| Formula | Case | Theory | Remark | Result |
|---|---|---|---|---|
| cadmium(II) telluride | Hᵢ, total magnetic moment 1 μB for q = 0 and 0 μB for q = -1 | r2SCAN meta-GGA | one charge is never the lowest (negative U); one vibration describes it poorly; such values missed their lab check | accepting-mode phonon energy ħΩ for charge state 0, along the 0/-1 configuration coordinate 12 meV; accepting-mode phonon energy ħΩ for charge state -1, along the 0/-1 configuration coordinate 14 meV |
| phosphorus occupying one selenium site in a single layer of 2H-WSe₂ in vacuum with both in-plane lattice constants reduced by 2% | - | rev-vdW-DF2 | - | most stable charge state for EF at midgap -1 e |
| gas-phase reaction Rh(acac)(cod) + SiHCl₃ = Rh(SiCl₃)(cod) + acacH | Hacac: acetylacetone (enol), acac: acetylacetonate, cod: 1,5-cyclooctadiene | ωB97X-D3(BJ) | an atom bridges the metal and another atom in the product | length of the newly formed Rh–Si bond in the first product 2.23 Å; Mayer bond order of the new Rh-Si bond in the first product 0.92; Hirshfeld charge of Rh in the first product 0.15 e |
| zinc(II) oxide | Au_Zn, most stable geometry for each charge state | HSE06 hybrid DFT | not checked against measurements | shift of the defect formation energy on -1.5% hydrostatic volume change, q = +1, Fermi level pinned at the valence band maximum 165 meV; shift of the defect formation energy on +1.5% hydrostatic volume change, q = +1, Fermi level pinned at the valence band maximum -166 meV; formation enthalpy change of the defect in charge state +1 with -2% equibiaxial strain in the (001) plane, Fermi energy at the valence-band edge 466 meV; formation enthalpy change of the defect in charge state +1 with +2% equibiaxial strain in the (001) plane, Fermi energy at the valence-band edge -475 meV; E_form(ε = -1%) − E_form(ε = 0), uniaxial σ ∥ [100], q = +1, EF = EV, lowest-energy orientation 57 meV; E_form(ε = +1%) − E_form(ε = 0), uniaxial σ ∥ [100], q = +1, EF = EV, lowest-energy orientation -99 meV |